First-principles data

MGGAC run on BeZn2S3 [Imm2], (010) surface, 5.5 Å film finished: ionization energy = 6.3 eV
r2SCAN+D3(BJ) run on monoclinic WSTe [Pm, monoclinic], 2D form, 1-layer slab finished: ionization energy = 5.1 eV
GGA-PBEsol run on Cd2ZnSSe2 [Cmc21], (110) surface, 18.6 Å film finished: ionization energy = 5.5 eV
MS2 run on orthorhombic cesium gold sulfide CsAuS(100) [Cmcm, orthorhombic], 10.4 Å slab finished: ionization energy = 4.0 eV